{"compound": "Al3Hf", "space_group": "I4/mmm, tetragonal", "system": "0.2 at% Hf above stoichiometry, D0_22 (tI8) polymorph", "method": "r²SCAN + dilute-defect thermodynamics", "remark": "this method missed its lab check on diffusion in compounds", "Q_eff for basal-plane diffusion via Al vacancies at 300 °C, E_f + E_m [eV]": 3.17, "Q_eff for basal-plane diffusion via Hf vacancies at 300 °C, E_f + E_m [eV]": 5.86, "effective activation energy for diffusion in the basal plane via the Al antisite-vacancy pair at 300 °C (formation + migration) [eV]": 8.99, "effective activation energy for diffusion in the basal plane via the Hf antisite-vacancy pair at 300 °C (formation + migration) [eV]": 3.11, "Q_eff for basal-plane diffusion via divacancies at 300 °C, E_f + E_m [eV]": 5.91, "effective activation energy for Al interstitial-mediated diffusion in the basal plane at 300 °C (formation + migration) [eV]": 2.39}